1. tetragonal Al<sub>2</sub>O<sub>2</sub>Se (I4/mmm, No. 139): LDA (remark: doubtful: the cell is unstable against strain in DFT) C<sub>11</sub> 259.6 GPa, C<sub>12</sub> 163.1 GPa, C<sub>13</sub> 45.26 GPa, C<sub>33</sub> 197.8 GPa, C<sub>44</sub> -31.29 GPa
2. tetragonal O<sub>2</sub>Sn (P4<sub>2</sub>/nmc, No. 137): PBE (remark: doubtful: the cell is unstable against strain in DFT) C<sub>11</sub> 237.2 GPa, C<sub>12</sub> 217.5 GPa, C<sub>13</sub> 71.72 GPa, C<sub>33</sub> 191.2 GPa, C<sub>44</sub> -4.53 GPa
3. Mo4O5 (I4/m): PET-OMAD-S (machine-learned potential) (remark: doubtful: the cell's symmetry or starting geometry may have kept it from a lower structure) C<sub>11</sub> 163.5 GPa, C<sub>12</sub> 418.2 GPa, C<sub>13</sub> 187.2 GPa, C<sub>33</sub> 495.1 GPa, C<sub>44</sub> -17.93 GPa
4. tetragonal CdPbSe<sub>2</sub> (P-4m2, No. 115): PBE (remark: doubtful: the cell is unstable against strain in DFT) C<sub>11</sub> 45.40 GPa, C<sub>12</sub> 27.19 GPa, C<sub>13</sub> 33.00 GPa, C<sub>33</sub> 43.76 GPa, C<sub>44</sub> -11.11 GPa
5. Pd3Ge2 (P-6m2): PET-OMat-S (machine-learned potential) C<sub>11</sub> 157.7 GPa, C<sub>12</sub> 151.7 GPa, C<sub>13</sub> 104.4 GPa, C<sub>33</sub> 171.5 GPa, C<sub>44</sub> -28.81 GPa
6. Bi (Im-3m): CHGNet 0.3.0 (machine-learned potential) C<sub>11</sub> 48.48 GPa, C<sub>12</sub> 52.21 GPa, C<sub>44</sub> -2.98 GPa
7. hexagonal La<sub>2</sub>MoN<sub>2</sub>O<sub>2</sub> (P-6m2, No. 187): MACE-MPA-0 (machine-learned potential) C<sub>11</sub> 188.9 GPa, C<sub>12</sub> 162.4 GPa, C<sub>13</sub> 61.81 GPa, C<sub>33</sub> 250.3 GPa, C<sub>44</sub> -628.5 GPa
8. tetragonal ordered InTe<sub>0.5</sub>Se<sub>0.5</sub> (P4/mmm, No. 123): MACE-MPA-0 (machine-learned potential) C<sub>11</sub> 52.70 GPa, C<sub>12</sub> 35.30 GPa, C<sub>13</sub> 27.23 GPa, C<sub>33</sub> 47.50 GPa, C<sub>44</sub> -9.46 GPa
9. BaIn2Si2 (P4mm): PET-OMat-S (machine-learned potential) C<sub>11</sub> 49.84 GPa, C<sub>12</sub> 21.06 GPa, C<sub>13</sub> 23.32 GPa, C<sub>33</sub> 49.14 GPa, C<sub>44</sub> -5.67 GPa
10. rocksalt MgS (Fm-3m, No. 225): revPBE C<sub>11</sub> 130.4 GPa
11. cubic AgTi (Pm-3m, No. 221): SevenNet-l3i5 (machine-learned potential) C<sub>11</sub> 99.39 GPa, C<sub>12</sub> 115.3 GPa, C<sub>44</sub> 53.82 GPa
12. cubic NiRuSi (F-43m, No. 216): PET-OMat-S (machine-learned potential) C<sub>11</sub> 194.1 GPa, C<sub>12</sub> 181.7 GPa, C<sub>44</sub> -3.76 GPa